{"compound": "In6La", "space_group": "P4/nbm", "method": "DFT (r2SCAN)", "mean atomic volume [Å3/atom]": 27.4}
{"compound": "UGeO4", "space_group": "I41/a", "system": "(001) surface, 8.2 Å film", "method": "DFT-PBEsol", "average distance from each atom to its closest neighbor [Å]": 1.862, "separation of the film's two opposite outermost atomic planes [Å]": 7.197, "minimum atomic pair distance r_min [Å]": 1.770}
{"compound": "La3LuO9Y2", "space_group": "P3m1", "system": "N replacing O (N_O) (next to 2 La, 1 Lu and 1 Y), dopant: N, 3.7%", "method": "DFT-PBEsol", "computed electronic gap between occupied and empty levels [eV]": 0.705}
{"compound": "GaLaPd2(10-10) surface", "space_group": "R-3m", "system": "slab thickness = 7.6 Å", "method": "hybrid DFT (HSE06)", "computed electronic band gap [eV]": 0.00}
{"compound": "MnFe2Ni", "space_group": "I4/mmm", "method": "hybrid DFT (HSE06)", "computed electronic band gap [eV]": 0.00}
{"compound": "Ni2Si2Zr", "space_group": "I4/mmm", "system": "Ti replacing Zr (Ti_Zr), 1 out of 5", "method": "DFT-PBEsol", "DOS near EF (about ±0.4 eV) [states/eV per atom]": 0.635}
{"compound": "Cu2ZnSiS2Te2", "space_group": "Fmm2", "method": "MN12-SX", "computed widest band gap in the vicinity of the Fermi level [eV]": 1.029, "computed electronic gap between occupied and empty levels [eV]": 1.029}
{"compound": "Pb5SSe2Te2(001) surface", "space_group": "Immm", "system": "slab thickness = 11.0 Å", "method": "DFT (r2SCAN)", "computed electronic band gap [eV]": 0.37}
{"compound": "Br2CdI2Pb", "space_group": "C2/m", "method": "r²SCAN+rVV10", "hole conductivity effective mass (directional harmonic mean) [m_0]": 0.818}
{"compound": "Ag2SiSnTe4", "space_group": "Fmm2", "system": "Cu replacing Sn (Cu_Sn), 1 out of 4", "method": "DFT (r2SCAN)", "lattice constant a [Å]": 8.506, "b-axis lattice constant [Å]": 9.868, "c lattice constant [Å]": 12.07, "mean dopant-site bond length (CN = 4) [Å]": 2.801, "relative change in volume per atom [%]": -1.119}
{"compound": "Li2H2Zn2C2SeO7", "space_group": "Cm", "system": "large pair separation", "method": "TM", "computed widest band gap in the vicinity of the Fermi level [eV]": 2.831, "computed electronic gap between occupied and empty levels [eV]": 2.831}
{"compound": "cubic barium stannate", "method": "hybrid DFT (HSE06)", "median optical excitation energy [eV]": 10.45}
{"compound": "CaNbO7Si2", "space_group": "C2", "system": "neutral missing O atom (v_O) (site 1 of 4), simulation box of 33 atoms", "method": "DFT-PBEsol", "DOS near EF (about ±0.4 eV) [states/eV per atom]": 0.606}
{"compound": "N6ScY5", "space_group": "C2/m", "method": "r²SCAN+rVV10", "remark": "doubtful", "conduction-band effective mass [m_0]": 0.21}
{"compound": "magnesium iodide", "space_group": "P3m1", "system": "two-dimensional crystal, 2-layer-thick film", "method": "r²SCAN+D3(BJ)+SOC", "EA [eV]": 2.52}
{"compound": "MoTiV2", "space_group": "Fm-3m", "method": "PET-MAD-S 1.6 (machine-learned potential)", "remark": "without LO-TO splitting", "highest Γ-point phonon frequency [cm⁻¹]": 268}